Computed values

An O atom (bonded to 4 In; 2.73 Å from the defect) at an O vacancy holding one H (charge -1; as H on metal; the missing O was bonded to 3 In and 1 Zn; nearest metals Zn at 1.8 Å, In at 2.2 Å, In at 2.7 Å, In at 2.8 Å and In at 3.4 Å) in amorphous mixed oxide of indium, gallium and zinc in the atomic proportions 2:1:1 was studied in r2SCAN meta-GGA (remark: such values missed their lab check; a learned potential made the glass; it may ionize in a larger cell; metals trap two of the electrons, and in HSE06 such forms are almost never as stable as charge +1), where its NQCC C_Q for ¹⁷O equals 4.42 MHz and its asymmetry η<sub>Q</sub> of the quadrupole coupling tensor equals 0.24.
Within LAK on r²SCAN geometries, an O atom (bonded to 2 In and 1 Zn; to 2 In, 1 Ga and 1 Zn without the defect; 3.72 Å from the defect) at interstitial H (charge -1; as a hydroxyl; nearest metals In at 2.6 Å, In at 2.6 Å, Zn at 2.7 Å, Zn at 2.8 Å and Zn at 3.0 Å) in amorphous mixed oxide of indium, gallium and zinc in the atomic proportions 2:1:2 (remark: such values missed their lab check; a learned potential made the glass; it may ionize in a larger cell; metals trap two of the electrons, and in HSE06 such forms are almost never as stable as charge +1; includes a lasting rearrangement of the glass) is found to have a NQCC C_Q for ¹⁷O of 4.48 MHz.
An O atom (bonded to 2 In and 1 Zn; 3.66 Å from the defect) at interstitial H (charge -1; as a hydroxyl; nearest metals Ga at 2.4 Å, In at 2.6 Å, In at 2.7 Å, In at 2.8 Å and In at 3.2 Å) in amorphous mixed oxide of indium, gallium and zinc in the atomic proportions 4:1:1 was studied in r2SCAN meta-GGA (remark: such values missed their lab check; a learned potential made the glass; metals trap two of the electrons, and in HSE06 such forms are almost never as stable as charge +1; includes a lasting rearrangement of the glass), where its NQCC C_Q for ¹⁷O equals 3.92 MHz and its asymmetry η<sub>Q</sub> of the quadrupole coupling tensor equals 0.89.
Within HSE06 on r²SCAN geometries, an O atom (neighbours In at 2.16 Å (which has 5 O), In at 2.27 Å (5 O), In at 2.29 Å (6 O), In at 2.38 Å (6 O); 2.02 Å from the defect) at an O vacancy (charge +2; the missing O was bonded to 3 In and 1 Ga; nearest metals In at 2.0 Å, In at 2.4 Å, In at 2.7 Å, Ga at 2.9 Å and In at 3.2 Å) in amorphous mixed oxide of indium, gallium and zinc in the atomic proportions 4:2:3 (remark: such values missed their lab check; a learned potential made the glass) is found to have a NQCC C_Q for ¹⁷O of 1.56 MHz and an asymmetry η<sub>Q</sub> of the quadrupole coupling tensor of 0.12.
An O atom (bonded to 2 Ga and 2 Zn at 1.87 to 2.11 Å) in amorphous In-Ga-Zn oxide (In:Ga:Zn = 1:3:2) (defect-free, quenched sample 5) was studied in LAK on r²SCAN geometries (remark: such values missed their lab check; a learned potential made the glass), where its NQCC C_Q for ¹⁷O equals -2.64 MHz.
An O atom (bonded to 1 In and 2 Ga; 2.95 Å from the defect) at an O vacancy (charge +2; the missing O was bonded to 3 Ga; nearest metals Ga at 2.0 Å, Ga at 2.2 Å, Ga at 2.3 Å, Ga at 3.2 Å and Ga at 3.9 Å) in amorphous oxide of In and Ga in the atomic ratio 1:5 was studied in r2SCAN meta-GGA (remark: such values missed their lab check; a learned potential made the glass), where its NQCC C_Q for ¹⁷O equals 5.24 MHz and its asymmetry η<sub>Q</sub> of the quadrupole coupling tensor equals 0.46.
Within LAK on r²SCAN geometries, an O atom (bonded to 3 In; 3.95 Å from the defect) at an O vacancy holding two H (charge +2; as one H on metal and a hydroxyl; the missing O was bonded to 1 Ga and 2 Zn; nearest metals Ga at 1.8 Å, Zn at 2.5 Å, Zn at 2.8 Å, In at 3.1 Å and Ga at 3.7 Å) in InGaZnO<sub>4</sub> in a low-density amorphous state at 4.75 g/cm³ (remark: such values missed their lab check; a learned potential made the glass) is found to have a NQCC C_Q for ¹⁷O of 4.35 MHz.
An O atom (bonded to 2 In and 1 Zn; to 2 In and 2 Zn without the defect; 2.99 Å from the defect) at an O vacancy holding one H (charge -1; as H on metal; the missing O was bonded to 2 In and 1 Zn; nearest metals Ga at 1.1 Å, Zn at 1.8 Å, Zn at 2.0 Å, In at 3.3 Å and Zn at 3.4 Å) in amorphous mixed oxide of indium, gallium and zinc in the atomic proportions 3:1:1 was studied in HSE06 on r²SCAN geometries (remark: such values missed their lab check; a learned potential made the glass; it may ionize in a larger cell; metals trap two of the electrons, and in HSE06 such forms are almost never as stable as charge +1), where its NQCC C_Q for ¹⁷O equals -3.89 MHz.